Calculated properties

PET-OMAD-S (machine-learned potential) predicts that Ge$_2$SiSn (P$\bar{4}$m2) has an atomic volume of 24.6 A^3/atom.
optB88-vdW predicts that B$_2$NP (Amm2) (at 1 GPa) (remark: doubtful) has a hole effective mass m$_h$* harmonically averaged over directions of 0.502 m0.
PBE gives Co$_3$FeMnPd$_3$ (P4mm) (+0.8% biaxial strain in the (001) plane) a D(E) averaged from about 0.2 eV below to about 0.2 eV above E$_F$ of 0.926 states/eV per atom, a spin polarization near the Fermi level of -64.76 %, a largest on-site spin moment of 3.706 μB, a strain energy of 0.445 meV/atom and a mean in-plane stress σ$_∥$ (positive = tensile) of 0.849 GPa.
r2SCAN+D3(BJ) gives GaSeTeTl (P6$_3$mc) an atomic volume of 30.4 A^3/atom.
Experimentally, unstrained TiO2 (rutile, P42/mnm) has an electronic permittivity of 7 and a refractive index of 2.903 (at 589 nm, higher of two principal indices). PBE predicts that titanium dioxide (TiO$_2$) (P4$_2$/mnm) (on the lattice of GeO2) has a lowest optical-branch frequency at the BZ center (negative for an imaginary mode) of 15.19 cm-1, a mean electronic dielectric constant ε$_∞$ of 7.799 and a n$_∞$ (orientational average) of 2.793.
r²SCAN predicts that TiV3O8 (P2/m) (+0.5% biaxial strain in the (001) plane) has a lattice constant a of 4.583 Å, a lattice constant b of 2.883 Å, a cell parameter along the c axis of 9.089 Å, a D$_{calc}$ of 4.545 g/cc, a mean nearest-neighbour distance of 1.910 Å and a shortest O–neighbor distance in the first coordination shell of 1.883 Å.
MACE-MPA-0 (machine-learned potential) predicts that cinnabar-type HgSe (P3121) (+4.5% biaxial strain in the (10-10) plane) has a strain energy of 4.353 meV/atom and a mean in-plane stress σ$_∥$ (positive = tensile) of 0.680 GPa.
LDA predicts that Pt$_2$Se$_4$TaTe$_2$ (C2/m) has a ΔE$_f$ of -0.29 eV atom⁻¹.
rev-vdW-DF2 predicts that MgGeO2 (Cmc21) (+1.5% uniaxial strain along [010], other dimensions held) has a mean nearest-neighbour distance of 1.943 Å, a shortest Ge–neighbor distance in the first coordination shell of 1.906 Å and a distance from Ge to its farthest first-shell neighbor of 2.202 Å.
PBEsol gives B$_2$FeN$_3$ (R32) (spins ferromagnetic) a total magnetic moment per atom of 0.16 μB per atom.
HSE06@PBE predicts that NNa$_2$NbO$_6$ (R32) has a calculated direct gap E$_g$,dir of 4.002 eV.
PBEsol predicts that HfO$_6$Si$_2$ (C222) (+1.2% shear strain between [100] and [001]) has a CBM effective mass of 0.57 m0.
PBEsol gives P$_2$S$_3$Ti$_3$ (P$\bar{6}$2m) (-1.5% biaxial strain in the (0001) plane) an atomic volume of 15.9 A^3/atom.
GFN1-xTB (tight binding) predicts that GaB3N2P2 (Cm) has an aggregate compressional wave velocity V$_P$ of 8.435 km/s, a transverse elastic wave velocity in the polycrystal of 4.633 km/s and a Debye temperature from elastic constants of 697.2 K.
rSCAN gives a sheet of Cd2PI an ionisation energy of 4.49 eV.
PBEsol predicts that MgTe$_2$Zn (Pmn2$_1$) has a D$_{calc}$ of 4.678 g/cc, a mean nearest-neighbour distance of 2.670 Å, a lattice constant a of 4.393 Å, a lattice constant b of 7.736 Å, a cell parameter along the c axis of 7.204 Å and a Te-site bond length averaged over the 4 nearest neighbours of 2.711 Å.
r²SCAN gives CeHf3Si4 (Pm) (-0.5% uniaxial strain along [100]) an atomic volume of 18.3 A^3/atom.
PET-MAD-S 1.6 (machine-learned potential) gives Ga$_2$GeMgN$_4$ (Pmm2) a ΔE$_f$ of -0.64 eV atom⁻¹.
PBE+D3(BJ) gives MoS$_3$SeW (P3m1) (-1.5% biaxial strain in the (0001) plane) a lattice constant a of 3.134 Å, a cell parameter along the c axis of 12.31 Å, a D$_{calc}$ of 7.218 g/cc, a mean nearest-neighbour distance of 2.417 Å, a shortest S–neighbor distance in the first coordination shell of 2.396 Å and a distance from S to its farthest first-shell neighbor of 2.397 Å.
LDA gives Ag$_2$GeS$_4$Zn (I$\bar{4}$) (+1.5% biaxial strain in the (001) plane) an atomic volume of 20.3 A^3/atom.
PET-OMAD-S+D3(BJ) (machine-learned potential) predicts that GaInSeTe (R3m) (remark: without LO-TO splitting) has a highest Γ-point phonon frequency of 258 cm-1.
revPBE gives monoclinic aluminum niobate an atomic volume of 12.3 A^3/atom.
HSE06@PBE predicts that GeSi2O6 (C2) (-1% biaxial strain in the (001) plane) has a calculated direct gap E$_g$,dir of 6.884 eV.
r²SCAN gives A15 V3Ge (Pm-3n) a D(E) averaged from about 0.2 eV below to about 0.2 eV above E$_F$ of 1.307 states/eV per atom.